DFT results

1. single Ag atom adsorbed at the B step edge (triangular microfacet) of Rh(111): transition-state theory on r²SCAN+rVV10 with PBEsol's prefactor (remark: this method missed its lab check on barriers; the slab's magnetism may be an artefact; only a scale, as the barrier is under 3 kT) rate per path of hopping on the terrace (100 °C) 8.6e+10 s⁻¹, rate per path of hopping on the terrace (250 °C) 1.9e+11 s⁻¹, rate per path of hopping on the terrace (400 °C) 2.9e+11 s⁻¹